Compound  Space group  Functional  Result
ordered K1.5Na0.5ThO3  #15  r2SCAN meta-GGA  K RMS displacement per axis at 298 K 0.128 angstrom; Na RMS displacement per axis at 298 K 0.136 angstrom; Th RMS displacement per axis at 298 K 0.076 angstrom; O RMS displacement per axis at 298 K 0.101 angstrom
W2N  #194  r2SCAN meta-GGA  W RMS displacement per axis at 298 K 0.048 angstrom; N RMS displacement per axis at 298 K 0.060 angstrom
AuLiF4  #15  r2SCAN meta-GGA  Li RMS displacement per axis at 298 K 0.142 angstrom; Au RMS displacement per axis at 298 K 0.106 angstrom; F RMS displacement per axis at 298 K 0.140 angstrom
MnRb2Br4  #139  r²SCAN+U+rVV10  Rb RMS displacement per axis at 298 K 0.188 angstrom; Mn RMS displacement per axis at 298 K 0.128 angstrom; Br RMS displacement per axis at 298 K 0.179 angstrom
MgP2O6  #15  r2SCAN meta-GGA  Mg RMS displacement per axis at 298 K 0.078 angstrom; P RMS displacement per axis at 298 K 0.071 angstrom; O RMS displacement per axis at 298 K 0.097 angstrom
CeH2CP2O6  #12  r²SCAN+U  Ce RMS displacement per axis at 298 K 0.078 angstrom; H RMS displacement per axis at 298 K 0.169 angstrom; C RMS displacement per axis at 298 K 0.096 angstrom; P RMS displacement per axis at 298 K 0.081 angstrom; O RMS displacement per axis at 298 K 0.104 angstrom
HfNb3O6  R-3  r2SCAN meta-GGA  Hf RMS displacement per axis at 298 K 0.056 angstrom; Nb RMS displacement per axis at 298 K 0.054 angstrom; O RMS displacement per axis at 298 K 0.074 angstrom
Sn2CuSr  #63  r2SCAN meta-GGA  Sr RMS displacement per axis at 298 K 0.107 angstrom; Cu RMS displacement per axis at 298 K 0.112 angstrom; Sn RMS displacement per axis at 298 K 0.105 angstrom